Simulation summary

Calculations on Zr6FeSn2 in P-62m with DFT (PBEsol) yield a formation energy of -0.45 eV per atom.